Computed values

Pb₃S₄ (Pbam)
functional: HSE06 hybrid DFT
E_onset (α = 10 μm⁻¹): 1.790 eV
reflectivity R(λ = 589 nm): 35.82 %
n(589 nm): 3.614
extinction coefficient at 589 nm: 1.111
n(193 nm): 1.332
extinction coefficient at 193 nm: 1.956

TaOBr₃ (Aem2)
functional: MS1
remark: doubtful: the result may have an error that comes from the set-up or the analysis
electron band mass: 1.83 m0

AgSb₂F₁₂ (P-1), biaxially strained by +1.6% in the (001) plane, cell otherwise fixed
functional: r2SCAN+D3(BJ)
avg. NN distance rNN: 1.913 angstrom
shortest Ag–neighbor distance in the first coordination shell: 2.114 angstrom
maximum first-shell Ag–neighbour separation r_max: 2.147 angstrom

LiAg2PS4 (I-42m)
functional: DFT (PBEsol)
V/N: 20.5 Å³/atom

Ni₇Si (P-6m2)
functional: DFT (PBEsol)
formation energy from the elements: -0.23 eV atom⁻¹

Zr₂MnIr₂CuAl₂ (P-4m2)
functional: DFT (PBEsol)
V/N: 15.0 Å³/atom

TiIr₂Al (Fm-3m)
functional: LDA (VWN)
electronic DOS in a window of about ±0.2 eV centered on the Fermi energy: 1.234 states/eV per atom
avg. Fermi velocity vF: 2.108 10⁵ m/s

Sc₂In₃AlN₆ (P3m1)
functional: HSE03
V/N: 11.4 Å³/atom